First-principles data

DFT (PBEsol) gives Cs2CuSbF6 [P4/mmm] (at 10 GPa) a lattice constant a of 4.296 Å, a lattice parameter c of 8.472 Å, a mass per unit volume of 6.002 g/cm³, an average nearest-neighbor distance of 2.266 Å, a distance from copper to the furthest atom in its first coordination sphere of 2.148 Å and a volume strain ε_V of -19.38 %. DFT (PBE) predicts that TiSi3C4 [P3m1, No. 156] (remark: doubtful: it includes the strain energy of another functional's geometry) has a ΔE_f of -0.15 eV/atom.